Crystal  Space group  Theory  ΔE_mix vs. Cm Li₂CdGeSe₃Te and Cm Ag₂CdGeSe₃Te [meV/atom]
LiAgCdGeSe₃Te  P1, #1  PBEsol  -2.490